First-principles data

the bcc-Mo asymmetric 52.2° Σ75 (3 4̄ 0)/(2 1̄1 10) grain boundary with F impurities (lowest-energy configuration from the search, coverage 1.34 nm⁻²) was studied in RPBE (remark: not checked against measurements), where its segregation energy from its most stable site in bulk Mo, mean per solute atom (negative if bound) equals -2.91 eV.